Calculated properties

LiNbOsSn [F-43m, No. 216]; r²SCAN (remark: without LO-TO splitting); ω_max(Γ) 404 cm^-1
HfMoSn₂S₈ [C2/m, No. 12], at 1 GPa; r²SCAN (remark: without LO-TO splitting); ω_max(Γ) 343 cm^-1